DFT results

Calculations on Sc at the Σ11 (113)[1$\bar{1}$0] symmetric tilt grain boundary in fcc Rh (substituting for Rh, 1.19 solute atoms per nm²) with r2SCAN meta-GGA yield a min. Sc-Rh interatomic distance, d$_{min}$ of 2.70 Å, a Bader charge of the Sc solute of 1.60 e and a normal expansion relative to the clean grain boundary of 0.03 Å.